First-principles data

At the DFT-PBEsol level, Si substituting for P (next to 1 Al and 3 Ga) in Ga2Al3N3P2 (space group R3m) (1 in 8) (remark: doubtful) shows a substitution energy of 1.4 eV. According to OFR2, Sn$_4$CdHgSe$_2$Te$_4$ (space group #5) has a density of states within about 0.4 eV of the Fermi energy of 0.333 states/eV per atom.